Computed values

| compound | case | functional | remark | result |
|---|---|---|---|---|
| bare Ru(0001) slab | reaction HfCp(NMe2)3 → C11H22HfN3* + H* (by C-H scission; HfCp(NMe2)3 = (cyclopentadienyl)tris(dimethylamido)hafnium) at a full inhibitor layer of trimethylamine (bound by NMe3 → C3H8N* + ½ H2; 3.2 per nm²), 1.57 nm² slab cell, gas phase at 10 Pa | transition-state theory on optB88-vdW//r2SCAN+rVV10 | not checked against measurements; an unconfirmed saddle; assumes that the H is carried off; the inhibitors move aside, over an unknown barrier; with estimated vibrations | log10 of the net rate per site in s⁻¹, ignoring competing reactions (150 °C) -11.3; log10 of the net rate per site in s⁻¹, ignoring competing reactions (250 °C) -10.5; log10 of the net rate per site in s⁻¹, ignoring competing reactions (350 °C) -9.9 |
| Si(111), with one CH3 on each top Si atom | etch step (*Si)3Si(CH3) + HF(g) + HF(g) → (*Si)2SiF(CH3) + *SiH + HF(g) (HF breaking the Si-Si back bond, with a second HF as the proton's relay), 1.15 nm² cell | r2SCAN+rVV10 | its k-points omit Γ, so the gap may be too wide | highest occupied level of the slab (before the step, relative to vacuum) -4.10 eV; lowest unoccupied level of the slab (before the step, relative to vacuum) -2.71 eV; highest occupied level of the slab (after the step, with any gaseous product gone, relative to vacuum) -4.23 eV; lowest unoccupied level of the slab (after the step, with any gaseous product gone, relative to vacuum) -2.78 eV |